Q: What does SevenNet-l3i5 (machine-learned potential) give for the AgW2 (11-20) surface (P-3m1) (film thickness 9.3 Å)?
A: The surface energy is 2.90 J m⁻².

Q: What does GGA-PBE give for the MgO4Zn3 (010) surface (Amm2) (film thickness 4.0 Å)?
A: The surface energy is 2.60 J m⁻².

Q: What does DFT-LDA give for the CoSiTi (010) surface (Pnma) (film thickness 7.3 Å) (remark: doubtful: it includes the strain energy of another functional's geometry)?
A: The surface energy is 3.06 J m⁻².

Q: What does PET-OMat-S (machine-learned potential) give for the L12 Ag3In (111) surface (film thickness 9.6 Å)?
A: The surface energy is 0.58 J m⁻².

Q: What does r2SCAN meta-GGA give for the orthorhombic barium bromide (001) surface (Pnma) (film thickness 14.8 Å)?
A: The surface energy is 0.25 J m⁻².

Q: What does GGA-PBEsol give for the Al6NbTa (010) surface (C2/m) (film thickness 7.7 Å)?
A: The surface energy is 2.19 J m⁻².

Task: estimate the MACE-MPA-0 (machine-learned potential) result for the platinum disulfide (111) surface (Pa-3) (film thickness 10.1 Å).
Answer: surface energy 0.20 J m⁻²

Task: estimate the MACE-MPA-0 (machine-learned potential) result for the AlGa3N4 (11-20) surface (P3m1) (film thickness 8.0 Å).
Answer: surface energy 1.69 J m⁻²

Task: estimate the GGA-PBE result for the HgMgO4Zn2 (11-20) surface (P3m1) (film thickness 8.4 Å).
Answer: surface energy 0.64 J m⁻²

Task: estimate the optB88-vdW result for the As3Ga2In (11-20) surface (P3m1) (film thickness 8.2 Å) (remark: doubtful: it includes the strain energy of another functional's geometry).
Answer: surface energy 0.62 J m⁻²

Task: estimate the GGA-PBEsol result for the (110) surface of AlN (F-43m) (18.6 Å film).
Answer: surface energy 2.43 J m⁻²

Q: What does GGA-PBE give for the (101) surface of φ-AgIn2 (I4/mcm) (8.9 Å film)?
A: The surface energy is 0.43 J m⁻².